Calculated properties

SnSeS(110) surface in Imma, no. 74, thickness t = 10.6 Å by DFT (PBEsol) -> mean nearest-neighbour distance 2.566 angstrom, slab thickness between the outermost nuclei 8.739 angstrom, closest atom–atom distance 2.477 angstrom